Relaxed structures from a DFT study of these cases:
- a 2-atom Ag cluster on bare RuO2(110)
- a single Ag adatom on bare RuO2(110)
- a 3-atom Ag cluster on bare RuO2(110)
- a 4-atom Ag cluster on bare RuO2(110)
- a 5-atom Ag cluster on bare RuO2(110)
- a 6-atom Ag cluster on bare RuO2(110)

They can include metastable forms and reference structures, such as a clean host or a free molecule. Learned potentials proposed many of the starting structures, and made any amorphous part.

A slab (Ag3O72Ru36, net moment 10.1 μB), relaxed in r2SCAN+rVV10 with the first 36 atoms held:
111
Lattice="11.253 0 0 -4.1649 10.4539 0 0 0 27.3" pbc="T T F"
O 0 0 2
O 8.684 1.742 2
O 6.114 3.484 2
O 3.544 5.227 2
O 0.975 6.969 2
O -1.595 8.711 2
O 2.367 0.725 3.229
Ru 4.342 0.871 3.229
Ru 9.968 0.871 3.229
O 6.316 1.017 3.229
O -0.202 2.467 3.229
Ru 1.772 2.613 3.229
Ru 7.399 2.613 3.229
O 3.747 2.759 3.229
O 8.481 4.21 3.229
Ru -0.797 4.356 3.229
Ru 4.829 4.356 3.229
O 1.177 4.502 3.229
O 5.912 5.952 3.229
Ru 2.259 6.098 3.229
Ru 7.886 6.098 3.229
O -1.393 6.244 3.229
O 3.342 7.694 3.229
Ru -0.31 7.84 3.229
Ru 5.316 7.84 3.229
O 7.291 7.986 3.229
O 0.772 9.437 3.229
Ru -2.88 9.582 3.229
Ru 2.747 9.582 3.229
O 4.721 9.728 3.229
O 0 0 4.457
O 8.684 1.742 4.457
O 6.114 3.484 4.457
O 3.544 5.227 4.457
O 0.975 6.969 4.457
O -1.595 8.711 4.457
O 4.342 0.871 5.101
O 1.77 2.615 5.103
O -0.797 4.356 5.105
O 7.888 6.097 5.103
O 5.316 7.84 5.101
O 2.747 9.582 5.102
Ru 5.627 0 6.327
Ru 3.057 1.742 6.324
Ru 0.483 3.487 6.335
Ru -2.078 5.224 6.335
Ru 6.602 6.969 6.324
Ru 4.032 8.711 6.327
Ru 0.002 -0.001 6.413
O 1.974 0.146 6.378
O 6.709 1.597 6.381
Ru 8.683 1.742 6.42
O -0.596 1.888 6.385
O 4.139 3.339 6.378
Ru 6.113 3.486 6.412
O 8.089 3.629 6.385
O 1.57 5.082 6.385
Ru 3.545 5.226 6.413
O 5.519 5.372 6.378
O -0.999 6.823 6.385
Ru 0.975 6.97 6.42
O 2.95 7.114 6.382
O 7.684 8.566 6.378
Ru -1.596 8.712 6.413
O 0.379 8.858 6.381
O 5.115 10.307 6.382
O 4.342 0.871 7.567
O 1.773 2.613 7.561
O -0.798 4.356 7.581
O 7.885 6.098 7.562
O 5.316 7.84 7.567
O 2.747 9.583 7.565
O 6.108 3.486 8.345
O 3.551 5.226 8.346
O -1.598 8.717 8.345
O -4.161 10.448 8.346
O 8.679 1.736 8.35
O 0.978 6.975 8.35
Ru 4.343 0.87 9.42
Ru 1.781 2.607 9.413
Ru 7.877 6.104 9.413
Ru 5.315 7.841 9.421
Ru 2.747 9.582 9.417
Ru -0.797 4.356 9.467
O 2.383 0.741 9.62
Ru 9.983 0.854 9.626
O 6.306 0.999 9.608
O -0.179 2.472 9.591
Ru 7.378 2.621 9.628
O 3.738 2.739 9.62
O 8.477 4.233 9.592
O 1.182 4.478 9.591
O 5.921 5.972 9.62
Ru 2.281 6.091 9.626
O -1.416 6.239 9.593
O 3.352 7.712 9.608
Ru -0.325 7.857 9.628
O 7.276 7.97 9.62
O 0.786 9.453 9.608
O 4.708 9.713 9.608
Ru 4.83 4.356 9.679
Ru -2.88 9.582 9.679
O 0.007 0 10.784
O 8.699 1.765 10.809
O 6.112 3.49 10.785
O 3.547 5.221 10.784
O 0.959 6.947 10.809
O -1.601 8.711 10.785
Ag 9.699 3.234 12.021
Ag -0.035 5.474 12.021
Ag -0.769 4.337 14.251

A slab (Ag3O72Ru36, net moment 4.6 μB), relaxed in RPBE with the first 36 atoms held:
111
Lattice="11.253 0 0 -4.1649 10.4539 0 0 0 27.3" pbc="T T F"
O 0 0 2
O 8.684 1.742 2
O 6.114 3.484 2
O 3.544 5.227 2
O 0.975 6.969 2
O -1.595 8.711 2
O 2.367 0.725 3.229
Ru 4.342 0.871 3.229
Ru 9.968 0.871 3.229
O 6.316 1.017 3.229
O -0.202 2.467 3.229
Ru 1.772 2.613 3.229
Ru 7.399 2.613 3.229
O 3.747 2.759 3.229
O 8.481 4.21 3.229
Ru -0.797 4.356 3.229
Ru 4.829 4.356 3.229
O 1.177 4.502 3.229
O 5.912 5.952 3.229
Ru 2.259 6.098 3.229
Ru 7.886 6.098 3.229
O -1.393 6.244 3.229
O 3.342 7.694 3.229
Ru -0.31 7.84 3.229
Ru 5.316 7.84 3.229
O 7.291 7.986 3.229
O 0.772 9.437 3.229
Ru -2.88 9.582 3.229
Ru 2.747 9.582 3.229
O 4.721 9.728 3.229
O 0 0 4.457
O 8.684 1.742 4.457
O 6.114 3.484 4.457
O 3.544 5.227 4.457
O 0.975 6.969 4.457
O -1.595 8.711 4.457
O 4.338 0.873 5.147
O 1.773 2.613 5.149
O -0.797 4.356 5.148
O 7.885 6.099 5.149
O 5.32 7.838 5.147
O 2.747 9.582 5.144
Ru 5.624 0.002 6.387
O 6.71 1.602 6.436
Ru 3.058 1.742 6.396
O -0.596 1.883 6.439
Ru 0.486 3.486 6.396
O 8.084 3.627 6.439
O 1.574 5.084 6.439
Ru -2.08 5.226 6.396
O -0.999 6.828 6.439
Ru 6.6 6.97 6.396
O 2.948 7.11 6.436
Ru 4.034 8.71 6.387
O 0.375 8.854 6.436
O 5.119 10.311 6.436
Ru 11.251 0.001 6.483
O 1.969 0.138 6.454
Ru 8.684 1.742 6.454
O 4.145 3.347 6.454
Ru 6.116 3.483 6.483
Ru 3.543 5.228 6.483
O 5.514 5.364 6.454
Ru 0.975 6.969 6.454
O 7.689 8.573 6.454
Ru -1.593 8.71 6.483
O 2.747 9.582 7.646
O 4.347 0.868 7.662
O 1.772 2.614 7.651
O -0.798 4.356 7.668
O 7.886 6.098 7.651
O 5.312 7.843 7.662
O 8.684 1.742 8.408
O 0.975 6.969 8.408
O 6.11 3.481 8.457
O 3.548 5.23 8.457
O -1.594 8.716 8.457
O 7.087 10.449 8.457
Ru 1.773 2.613 9.545
Ru 7.885 6.098 9.545
Ru 2.747 9.582 9.531
Ru 4.356 0.861 9.566
Ru -0.797 4.356 9.593
Ru 5.302 7.85 9.566
O 2.392 0.75 9.725
O 6.324 0.99 9.739
O -0.19 2.484 9.714
O 3.732 2.727 9.724
O 8.492 4.227 9.714
O 1.166 4.484 9.714
O 5.926 5.984 9.725
O -1.405 6.227 9.714
O 3.334 7.721 9.739
O 7.266 7.961 9.725
O 0.8 9.44 9.739
O 4.693 9.725 9.739
Ru 9.917 0.912 9.789
Ru 7.456 2.581 9.789
Ru 4.829 4.356 9.77
Ru 2.202 6.13 9.789
Ru -0.259 7.799 9.789
Ru -2.88 9.582 9.77
O 11.231 0.013 10.865
O 6.134 3.468 10.865
O 3.524 5.243 10.865
O -1.573 8.698 10.865
O 8.724 1.802 11.156
O 0.934 6.909 11.157
Ag 9.679 3.205 12.543
Ag -0.016 5.502 12.543
Ag -0.778 4.343 14.847

A slab (Ag4O72Ru36, net moment 2.2 μB), relaxed in PBEsol with the first 36 atoms held:
112
Lattice="11.253 0 0 -4.1649 10.4539 0 0 0 27.3" pbc="T T F"
O 0 0 2
O 8.684 1.742 2
O 6.114 3.484 2
O 3.544 5.227 2
O 0.975 6.969 2
O -1.595 8.711 2
O 2.367 0.725 3.229
Ru 4.342 0.871 3.229
Ru 9.968 0.871 3.229
O 6.316 1.017 3.229
O -0.202 2.467 3.229
Ru 1.772 2.613 3.229
Ru 7.399 2.613 3.229
O 3.747 2.759 3.229
O 8.481 4.21 3.229
Ru -0.797 4.356 3.229
Ru 4.829 4.356 3.229
O 1.177 4.502 3.229
O 5.912 5.952 3.229
Ru 2.259 6.098 3.229
Ru 7.886 6.098 3.229
O -1.393 6.244 3.229
O 3.342 7.694 3.229
Ru -0.31 7.84 3.229
Ru 5.316 7.84 3.229
O 7.291 7.986 3.229
O 0.772 9.437 3.229
Ru -2.88 9.582 3.229
Ru 2.747 9.582 3.229
O 4.721 9.728 3.229
O 0 0 4.457
O 8.684 1.742 4.457
O 6.114 3.484 4.457
O 3.544 5.227 4.457
O 0.975 6.969 4.457
O -1.595 8.711 4.457
O 4.343 0.87 5.111
O 1.774 2.612 5.112
O -0.799 4.357 5.112
O 7.885 6.099 5.111
O 5.317 7.84 5.109
O 2.746 9.583 5.109
Ru 5.627 -0.001 6.316
Ru 3.054 1.744 6.32
Ru 0.488 3.484 6.323
Ru -2.079 5.225 6.32
Ru 6.6 6.97 6.317
Ru 4.031 8.711 6.316
Ru 0 0 6.394
O 1.967 0.137 6.378
O 6.714 1.607 6.377
Ru 8.683 1.743 6.394
O -0.601 1.88 6.375
O 4.145 3.348 6.379
Ru 6.114 3.484 6.403
O 8.082 3.621 6.379
O 1.576 5.088 6.376
Ru 3.545 5.226 6.394
O 5.514 5.362 6.376
O -0.992 6.831 6.378
Ru 0.975 6.968 6.393
O 2.945 7.106 6.373
O 7.691 8.575 6.375
Ru -1.595 8.711 6.398
O 0.372 8.848 6.375
O 5.119 10.316 6.372
O 4.346 0.87 7.533
O 1.774 2.614 7.537
O -0.799 4.355 7.537
O 7.882 6.099 7.533
O 5.314 7.842 7.536
O 2.749 9.581 7.536
O 8.665 1.75 8.319
O 6.114 3.484 8.336
O 3.563 5.219 8.32
O 0.966 6.984 8.317
O -1.595 8.711 8.328
O -4.156 10.439 8.318
Ru 4.352 0.866 9.399
Ru 1.776 2.607 9.447
Ru -0.801 4.361 9.447
Ru 7.876 6.103 9.399
Ru 5.308 7.845 9.399
Ru 2.755 9.578 9.399
O -0.195 2.477 9.466
O 1.17 4.492 9.466
O 2.394 0.74 9.559
Ru 9.966 0.873 9.569
O 6.313 0.986 9.56
Ru 7.413 2.608 9.608
O 3.738 2.726 9.565
O 8.49 4.243 9.565
Ru 4.815 4.361 9.608
O 5.915 5.983 9.561
Ru 2.261 6.096 9.569
O -1.419 6.229 9.56
O 3.349 7.704 9.554
Ru -0.298 7.839 9.594
O 7.262 7.966 9.552
O 0.8 9.457 9.551
Ru -2.891 9.583 9.594
O 4.714 9.719 9.554
O 6.114 3.484 10.649
O -1.595 8.711 10.646
O 0.027 0.037 10.797
O 8.736 1.806 10.812
O 3.491 5.163 10.81
O 0.948 6.932 10.799
Ag 0.957 1.564 12.009
Ag 9.994 3.143 12.003
Ag 2.226 3.832 12.001
Ag 0.009 5.41 12.01

A slab (Ag4O72Ru36, net moment 2.1 μB), relaxed in PBEsol with the first 36 atoms held:
112
Lattice="11.253 0 0 -4.1649 10.4539 0 0 0 27.3" pbc="T T F"
O 0 0 2
O 8.684 1.742 2
O 6.114 3.484 2
O 3.544 5.227 2
O 0.975 6.969 2
O -1.595 8.711 2
O 2.367 0.725 3.229
Ru 4.342 0.871 3.229
Ru 9.968 0.871 3.229
O 6.316 1.017 3.229
O -0.202 2.467 3.229
Ru 1.772 2.613 3.229
Ru 7.399 2.613 3.229
O 3.747 2.759 3.229
O 8.481 4.21 3.229
Ru -0.797 4.356 3.229
Ru 4.829 4.356 3.229
O 1.177 4.502 3.229
O 5.912 5.952 3.229
Ru 2.259 6.098 3.229
Ru 7.886 6.098 3.229
O -1.393 6.244 3.229
O 3.342 7.694 3.229
Ru -0.31 7.84 3.229
Ru 5.316 7.84 3.229
O 7.291 7.986 3.229
O 0.772 9.437 3.229
Ru -2.88 9.582 3.229
Ru 2.747 9.582 3.229
O 4.721 9.728 3.229
O 0 0 4.457
O 8.684 1.742 4.457
O 6.114 3.484 4.457
O 3.544 5.227 4.457
O 0.975 6.969 4.457
O -1.595 8.711 4.457
O 4.343 0.869 5.11
O 1.775 2.613 5.111
O -0.799 4.357 5.111
O 7.886 6.1 5.11
O 5.316 7.841 5.109
O 2.747 9.582 5.109
Ru 3.054 1.744 6.319
Ru 0.487 3.484 6.322
Ru -2.079 5.225 6.319
Ru 6.601 6.97 6.317
Ru 4.032 8.711 6.318
Ru 1.462 10.452 6.316
Ru 11.251 0.002 6.395
O 1.966 0.138 6.377
O 6.712 1.607 6.377
Ru 8.68 1.744 6.394
O -0.602 1.881 6.376
O 4.147 3.346 6.377
Ru 6.114 3.484 6.406
O 8.081 3.623 6.378
O 1.577 5.088 6.376
Ru 3.548 5.224 6.394
O 5.516 5.362 6.377
O -0.991 6.83 6.377
Ru 0.977 6.967 6.395
O 2.946 7.105 6.371
O 7.69 8.576 6.374
Ru -1.595 8.711 6.393
O 0.373 8.847 6.374
O 5.117 10.318 6.371
O 4.347 0.87 7.533
O 1.777 2.615 7.534
O -0.801 4.354 7.534
O 7.881 6.098 7.533
O 5.315 7.843 7.537
O 2.748 9.58 7.537
O 8.662 1.756 8.319
O 6.115 3.485 8.342
O 3.566 5.213 8.319
O 0.972 6.983 8.319
O -1.595 8.711 8.318
O 7.091 10.439 8.319
Ru 4.355 0.867 9.399
Ru 1.775 2.603 9.446
Ru -0.8 4.366 9.446
Ru 7.873 6.101 9.4
Ru 5.306 7.844 9.401
Ru 2.757 9.578 9.401
O -0.195 2.476 9.461
O 1.169 4.493 9.461
O 7.262 7.962 9.546
O 0.801 9.46 9.546
O 2.395 0.733 9.55
Ru 9.956 0.881 9.574
O 6.318 0.986 9.572
Ru 7.424 2.612 9.623
O 3.734 2.721 9.568
O 8.494 4.247 9.567
Ru 4.804 4.356 9.622
O 5.91 5.982 9.572
Ru 2.271 6.087 9.574
O -1.42 6.235 9.55
O 3.352 7.701 9.562
Ru -0.299 7.848 9.579
Ru -2.891 9.574 9.579
O 4.711 9.721 9.561
O 6.114 3.485 10.648
O -1.595 8.711 10.651
O 0.017 0.017 10.775
O 8.77 1.841 10.833
O 3.458 5.128 10.833
O 0.958 6.951 10.775
Ag 1.122 1.419 11.989
Ag -1.01 3.094 11.979
Ag 1.987 3.873 11.979
Ag -0.146 5.547 11.989

A slab (Ag4O72Ru36, net moment 2.2 μB), relaxed in PBEsol with the first 36 atoms held:
112
Lattice="11.253 0 0 -4.1649 10.4539 0 0 0 27.3" pbc="T T F"
O 0 0 2
O 8.684 1.742 2
O 6.114 3.484 2
O 3.544 5.227 2
O 0.975 6.969 2
O -1.595 8.711 2
O 2.367 0.725 3.229
Ru 4.342 0.871 3.229
Ru 9.968 0.871 3.229
O 6.316 1.017 3.229
O -0.202 2.467 3.229
Ru 1.772 2.613 3.229
Ru 7.399 2.613 3.229
O 3.747 2.759 3.229
O 8.481 4.21 3.229
Ru -0.797 4.356 3.229
Ru 4.829 4.356 3.229
O 1.177 4.502 3.229
O 5.912 5.952 3.229
Ru 2.259 6.098 3.229
Ru 7.886 6.098 3.229
O -1.393 6.244 3.229
O 3.342 7.694 3.229
Ru -0.31 7.84 3.229
Ru 5.316 7.84 3.229
O 7.291 7.986 3.229
O 0.772 9.437 3.229
Ru -2.88 9.582 3.229
Ru 2.747 9.582 3.229
O 4.721 9.728 3.229
O 0 0 4.457
O 8.684 1.742 4.457
O 6.114 3.484 4.457
O 3.544 5.227 4.457
O 0.975 6.969 4.457
O -1.595 8.711 4.457
O 4.344 0.873 5.11
O 1.776 2.614 5.108
O -0.799 4.35 5.108
O 7.882 6.098 5.108
O 5.313 7.84 5.109
O 2.749 9.585 5.11
Ru 5.628 0.001 6.319
Ru 3.059 1.744 6.317
Ru 0.488 3.483 6.315
Ru 9.167 5.225 6.316
Ru 6.6 6.967 6.317
Ru 4.032 8.714 6.318
O 1.97 0.139 6.373
O 6.718 1.604 6.378
Ru 8.689 1.74 6.394
O -0.597 1.875 6.382
O 4.145 3.35 6.378
Ru 6.115 3.483 6.401
O 8.082 3.62 6.381
O 1.57 5.093 6.378
Ru 3.54 5.23 6.396
O 5.512 5.362 6.386
O -0.995 6.83 6.379
Ru 0.972 6.972 6.4
O 2.941 7.109 6.374
O 7.689 8.572 6.373
Ru -1.598 8.712 6.387
O 0.372 8.851 6.373
O 5.126 10.315 6.38
Ru -4.16 10.451 6.406
O 4.348 0.876 7.537
O 1.776 2.612 7.537
O -0.798 4.351 7.52
O 7.885 6.1 7.528
O 5.317 7.847 7.535
O 2.744 9.585 7.54
O 8.705 1.731 8.321
O 6.098 3.485 8.331
O 3.518 5.24 8.319
O 0.99 6.974 8.327
O -1.602 8.717 8.307
O -4.148 10.443 8.343
Ru 4.355 0.878 9.401
Ru 1.789 2.604 9.406
Ru -0.779 4.359 9.408
Ru 7.873 6.101 9.428
Ru 5.31 7.856 9.402
Ru 2.742 9.592 9.409
O 8.493 4.223 9.46
O -1.399 6.225 9.509
O 2.407 0.734 9.578
Ru 9.979 0.884 9.606
O 6.322 1.01 9.569
O -0.167 2.491 9.553
Ru 7.419 2.611 9.569
O 3.745 2.739 9.552
Ru 4.815 4.363 9.579
O 1.167 4.469 9.577
O 5.909 5.985 9.551
Ru 2.254 6.104 9.611
O 3.356 7.732 9.563
Ru -0.328 7.872 9.588
O 7.268 7.964 9.575
O 0.778 9.472 9.563
Ru -2.85 9.552 9.627
O 4.696 9.725 9.573
O 0.022 0.005 10.648
O 3.549 5.244 10.695
O 0.953 6.979 10.666
O 8.787 1.878 10.825
O 6.152 3.563 10.764
O -1.647 8.591 10.896
Ag 9.45 3.622 11.948
Ag -2.091 6.734 11.929
Ag 7.114 4.996 12.007
Ag 8.885 5.182 14.037

A slab (Ag4O72Ru36, net moment 3.4 μB), relaxed in PBEsol with the first 36 atoms held:
112
Lattice="11.253 0 0 -4.1649 10.4539 0 0 0 27.3" pbc="T T F"
O 0 0 2
O 8.684 1.742 2
O 6.114 3.484 2
O 3.544 5.227 2
O 0.975 6.969 2
O -1.595 8.711 2
O 2.367 0.725 3.229
Ru 4.342 0.871 3.229
Ru 9.968 0.871 3.229
O 6.316 1.017 3.229
O -0.202 2.467 3.229
Ru 1.772 2.613 3.229
Ru 7.399 2.613 3.229
O 3.747 2.759 3.229
O 8.481 4.21 3.229
Ru -0.797 4.356 3.229
Ru 4.829 4.356 3.229
O 1.177 4.502 3.229
O 5.912 5.952 3.229
Ru 2.259 6.098 3.229
Ru 7.886 6.098 3.229
O -1.393 6.244 3.229
O 3.342 7.694 3.229
Ru -0.31 7.84 3.229
Ru 5.316 7.84 3.229
O 7.291 7.986 3.229
O 0.772 9.437 3.229
Ru -2.88 9.582 3.229
Ru 2.747 9.582 3.229
O 4.721 9.728 3.229
O 0 0 4.457
O 8.684 1.742 4.457
O 6.114 3.484 4.457
O 3.544 5.227 4.457
O 0.975 6.969 4.457
O -1.595 8.711 4.457
O 4.344 0.869 5.111
O 1.77 2.615 5.111
O -0.798 4.356 5.111
O 7.887 6.097 5.109
O 5.316 7.84 5.109
O 2.747 9.582 5.111
Ru 5.623 0.002 6.32
Ru 3.057 1.742 6.322
Ru 0.491 3.482 6.32
Ru -2.082 5.227 6.316
Ru 6.601 6.969 6.316
Ru 4.032 8.711 6.316
Ru 0 0.001 6.395
O 1.969 0.138 6.373
O 6.715 1.605 6.375
Ru 8.684 1.742 6.403
O -0.601 1.879 6.375
O 4.145 3.346 6.372
Ru 6.114 3.483 6.395
O 8.083 3.619 6.373
O 1.576 5.089 6.375
Ru 3.543 5.227 6.396
O 5.513 5.364 6.37
O -0.992 6.832 6.373
Ru 0.975 6.969 6.404
O 2.941 7.106 6.374
O 7.689 8.574 6.37
Ru -1.594 8.711 6.395
O 0.373 8.848 6.375
O 5.119 10.319 6.373
O 4.342 0.871 7.536
O 1.772 2.613 7.536
O -0.801 4.358 7.533
O 7.884 6.099 7.534
O 5.319 7.839 7.534
O 2.75 9.58 7.533
O 11.232 0.006 8.317
O 8.683 1.742 8.332
O 6.135 3.477 8.315
O 3.53 5.244 8.317
O 0.974 6.969 8.332
O -1.581 8.694 8.315
Ru -0.806 4.361 9.4
Ru 7.878 6.104 9.398
Ru 5.325 7.834 9.399
Ru 2.754 9.577 9.4
O 2.373 0.733 9.469
Ru 4.346 0.868 9.45
Ru 1.768 2.616 9.45
O 3.742 2.751 9.469
Ru 9.98 0.86 9.601
O 6.309 0.985 9.564
O -0.195 2.499 9.563
Ru 7.385 2.624 9.602
O 8.488 4.244 9.557
Ru 4.831 4.355 9.57
O 1.15 4.483 9.564
O 5.918 5.961 9.552
Ru 2.274 6.09 9.601
O -1.422 6.225 9.557
O 3.371 7.713 9.557
Ru -0.326 7.848 9.602
O 7.285 7.977 9.551
O 0.799 9.455 9.564
Ru -2.879 9.581 9.57
O 4.714 9.694 9.557
O 8.683 1.742 10.636
O 0.974 6.969 10.636
O 0.036 0.048 10.808
O 6.078 3.436 10.811
O 3.512 5.174 10.808
O -1.563 8.763 10.811
Ag 1.201 1.438 11.997
Ag 4.912 2.046 11.998
Ag 2.655 3.575 11.996
Ag -0.706 10.363 11.998

A slab (Ag4O72Ru36, net moment 2.5 μB), relaxed in PBEsol with the first 36 atoms held:
112
Lattice="11.253 0 0 -4.1649 10.4539 0 0 0 27.3" pbc="T T F"
O 0 0 2
O 8.684 1.742 2
O 6.114 3.484 2
O 3.544 5.227 2
O 0.975 6.969 2
O -1.595 8.711 2
O 2.367 0.725 3.229
Ru 4.342 0.871 3.229
Ru 9.968 0.871 3.229
O 6.316 1.017 3.229
O -0.202 2.467 3.229
Ru 1.772 2.613 3.229
Ru 7.399 2.613 3.229
O 3.747 2.759 3.229
O 8.481 4.21 3.229
Ru -0.797 4.356 3.229
Ru 4.829 4.356 3.229
O 1.177 4.502 3.229
O 5.912 5.952 3.229
Ru 2.259 6.098 3.229
Ru 7.886 6.098 3.229
O -1.393 6.244 3.229
O 3.342 7.694 3.229
Ru -0.31 7.84 3.229
Ru 5.316 7.84 3.229
O 7.291 7.986 3.229
O 0.772 9.437 3.229
Ru -2.88 9.582 3.229
Ru 2.747 9.582 3.229
O 4.721 9.728 3.229
O 0 0 4.457
O 8.684 1.742 4.457
O 6.114 3.484 4.457
O 3.544 5.227 4.457
O 0.975 6.969 4.457
O -1.595 8.711 4.457
O 4.341 0.866 5.11
O 1.774 2.611 5.11
O -0.8 4.357 5.11
O 7.887 6.103 5.11
O 5.317 7.841 5.109
O 2.746 9.581 5.109
Ru 3.054 1.742 6.317
Ru 0.487 3.485 6.319
Ru -2.079 5.227 6.318
Ru 6.601 6.971 6.315
Ru 4.032 8.711 6.317
Ru 1.462 10.451 6.315
Ru 11.248 0.003 6.403
O 1.963 0.138 6.379
O 6.71 1.607 6.374
Ru 8.678 1.747 6.392
O -0.603 1.881 6.375
O 4.148 3.344 6.374
Ru 6.114 3.484 6.411
O 8.08 3.625 6.374
O 1.579 5.087 6.375
Ru 3.55 5.222 6.392
O 5.518 5.361 6.374
O -0.988 6.831 6.38
Ru 0.98 6.966 6.403
O 2.947 7.104 6.372
O 7.689 8.578 6.376
Ru -1.595 8.711 6.397
O 0.374 8.845 6.376
O 5.116 10.319 6.373
O 4.347 0.87 7.53
O 1.775 2.613 7.531
O -0.799 4.356 7.531
O 7.88 6.099 7.531
O 5.316 7.844 7.535
O 2.748 9.579 7.535
O 8.66 1.757 8.312
O 6.114 3.485 8.344
O 3.568 5.211 8.312
O 0.978 6.983 8.331
O -1.595 8.711 8.319
O 7.085 10.44 8.331
Ru 4.354 0.867 9.398
Ru 1.774 2.602 9.44
Ru -0.799 4.367 9.44
Ru 7.874 6.102 9.398
Ru 5.308 7.848 9.4
Ru 2.755 9.575 9.4
O 2.396 0.732 9.547
O -0.199 2.479 9.462
O 1.174 4.489 9.462
O -1.421 6.237 9.547
O 7.265 7.962 9.543
O 0.798 9.46 9.543
Ru 9.939 0.893 9.575
O 6.317 0.983 9.572
Ru 7.429 2.606 9.627
O 3.734 2.722 9.566
O 8.494 4.247 9.566
Ru 4.799 4.362 9.627
O 5.911 5.986 9.572
Ru 2.289 6.075 9.575
O 3.356 7.697 9.559
Ru -0.303 7.849 9.579
Ru -2.887 9.574 9.579
O 4.707 9.726 9.559
O 6.114 3.484 10.636
O -1.595 8.711 10.665
O 0.009 0.022 10.752
O 0.966 6.947 10.752
O 8.759 1.843 10.863
O 3.469 5.126 10.863
Ag 1.085 1.429 11.986
Ag -1.042 3.111 11.988
Ag 2.018 3.857 11.988
Ag -0.109 5.54 11.986

A slab (Ag4O72Ru36, net moment 3 μB), relaxed in PBEsol with the first 36 atoms held:
112
Lattice="11.253 0 0 -4.1649 10.4539 0 0 0 27.3" pbc="T T F"
O 0 0 2
O 8.684 1.742 2
O 6.114 3.484 2
O 3.544 5.227 2
O 0.975 6.969 2
O -1.595 8.711 2
O 2.367 0.725 3.229
Ru 4.342 0.871 3.229
Ru 9.968 0.871 3.229
O 6.316 1.017 3.229
O -0.202 2.467 3.229
Ru 1.772 2.613 3.229
Ru 7.399 2.613 3.229
O 3.747 2.759 3.229
O 8.481 4.21 3.229
Ru -0.797 4.356 3.229
Ru 4.829 4.356 3.229
O 1.177 4.502 3.229
O 5.912 5.952 3.229
Ru 2.259 6.098 3.229
Ru 7.886 6.098 3.229
O -1.393 6.244 3.229
O 3.342 7.694 3.229
Ru -0.31 7.84 3.229
Ru 5.316 7.84 3.229
O 7.291 7.986 3.229
O 0.772 9.437 3.229
Ru -2.88 9.582 3.229
Ru 2.747 9.582 3.229
O 4.721 9.728 3.229
O 0 0 4.457
O 8.684 1.742 4.457
O 6.114 3.484 4.457
O 3.544 5.227 4.457
O 0.975 6.969 4.457
O -1.595 8.711 4.457
O 4.344 0.874 5.108
O 1.775 2.617 5.109
O -0.797 4.36 5.11
O 7.888 6.096 5.11
O 5.317 7.837 5.109
O 2.742 9.579 5.109
Ru 5.627 0 6.317
Ru 3.06 1.745 6.315
Ru 0.488 3.488 6.316
Ru -2.08 5.229 6.319
Ru 6.6 6.97 6.318
Ru 4.032 8.708 6.319
Ru 0.002 0 6.385
O 1.971 0.14 6.367
O 6.721 1.603 6.378
Ru 8.688 1.741 6.402
O -0.598 1.881 6.368
O 4.15 3.348 6.375
Ru 6.119 3.483 6.402
O 8.085 3.62 6.376
O 1.575 5.093 6.376
Ru 3.546 5.227 6.399
O 5.514 5.363 6.379
O -0.996 6.838 6.382
Ru 0.973 6.972 6.402
O 2.942 7.106 6.378
O 7.687 8.574 6.367
Ru -1.599 8.716 6.406
O 0.37 8.85 6.382
O 5.119 10.315 6.373
O 4.339 0.875 7.536
O 1.776 2.622 7.533
O -0.794 4.355 7.538
O 7.891 6.102 7.534
O 5.318 7.841 7.533
O 2.745 9.579 7.524
O 8.687 1.755 8.328
O 6.134 3.467 8.326
O 3.558 5.214 8.32
O 0.955 6.984 8.33
O -1.615 8.725 8.337
O -4.159 10.452 8.299
Ru 4.329 0.886 9.406
Ru 1.773 2.628 9.397
Ru -0.786 4.355 9.408
Ru 7.897 6.1 9.401
Ru 5.322 7.835 9.436
Ru 2.743 9.597 9.413
O 3.351 7.708 9.472
O 4.704 9.714 9.522
O 2.363 0.768 9.571
Ru 10.008 0.858 9.594
O 6.292 0.994 9.577
O -0.171 2.485 9.559
Ru 7.413 2.608 9.607
O 3.727 2.752 9.555
O 8.512 4.239 9.556
Ru 4.832 4.355 9.591
O 1.172 4.502 9.56
O 5.939 5.966 9.556
Ru 2.265 6.101 9.566
O -1.394 6.219 9.562
Ru -0.317 7.857 9.594
O 7.278 7.964 9.573
O 0.777 9.478 9.553
Ru -2.925 9.611 9.622
O -1.606 8.743 10.642
O 8.71 1.733 10.666
O 6.128 3.498 10.674
O 3.61 5.292 10.803
O 1.042 7.09 10.787
O 7.024 10.382 10.914
Ag 4.509 6.764 12.031
Ag 2.319 8.371 11.964
Ag 5.629 9.18 11.982
Ag 4.034 8.56 13.984
